Simulation summary

Calculations on SnGe9 (space group I-4m2) with vdW-DF-cx yield an E_form of 0.02 eV per atom.
With HSE06, we obtain for Hf3Rh (space group Fm-3m) an E_form of -0.14 eV per atom.